DFT results

K2P2O5F2 (space group C2/c) | DFT-r2SCAN | electron effective mass m* 0.57 m₀
Pd3CrO6 (space group Cmmm) | DFT-HSE06 | calculated band gap E_g 0.49 eV